Formula & Symmetry & Case & Method & Remark & Result \\
\hline
Zr2Rh2Pb & P4/mbm & (110) surface & PET-MAD, on structures that it relaxed and DFT didn't & on the Zr side of (110), nearest to Rh and Zr & N$_2$ dissociation barrier from the adsorbed state, with energies and relaxed structures from a machine-learned interatomic potential 0.38 eV; N$_2$ dissociation final-state energy E$_{FS}$ (adjacent fragments, ML potential energies and geometries) -2.97 eV \\
ZnTe doped to 10^20.2 cm⁻³ with arsenic, grown at 900 °C in 10^−1 bar of hydrogen with the anion chemical potential a fraction 0.23 of the way from the anion-poor to the anion-rich limit, and subsequently annealed at 500 °C & - & - & VASP (PBEsol with hybrid band edges) & - & log₁₀(p/cm⁻³) 20.00; log₁₀ of the concentration of compensating charges in cm⁻³ 19.68; dopant chemical potential relative to saturation 0.363 eV \\
monoclinic Cs$_2$PO$_3$ & C2/m, no. 12 & - & r2SCAN & - & heat of formation -2.25 eV/atom \\
Al2O3: α-Al2O3 with 1 C and 2 Ga added, and 1 Al and 1 O removed, in charge state −1, structure 6e70bd & - & - & our DFT code (PBEsol) & - & E − E$_{initial}$ 0.61 eV \\
TiP4 & C2/c & - & r2SCAN & - & heat of formation -0.48 eV/atom \\
orthorhombic KCdZrF$_7$ & Cmcm, no. 63 & - & r2SCAN & - & mass density 3.95 g/cc; E$_{hull}$ (compound itself excluded from the hull) 16 meV per atom; cohesive energy of the solid 4.80 eV/atom \\
Si: silicon with 1 C added and 3 Si removed, in charge state −2, structure c1478a & - & - & our DFT code (PBEsol) & - & E − E$_{initial}$ -2.31 eV \\
−1%-strained Cu/Ru(0001) surface at 10 Pa and 70 °C & - & - & RPBE & counted from water less hydrogen & energy of O* 0.78 eV \\